GaAs, Ga vacancy adjacent to a Se-for-As substitution, charge 0, spin 1, about Cs symmetry, nucleus: As with 4 Ga at 2.45 to 2.48 Å, 4.09 Å from the atom with the most spin, mean of 2 alike | DFT-HSE06 (remark: the ground state is unsure; the isotropic part lacks core polarization; in a test radical the isotropic part was over 25% off the all-electron value) | arsenic-75 hyperfine tensor eigenvalue with the smallest absolute value: 5.40 MHz | ⁷⁵As hyperfine principal component A_2 (ordered by magnitude): 5.97 MHz | ⁷⁵As hyperfine principal component A_zz (largest in magnitude): 31.2 MHz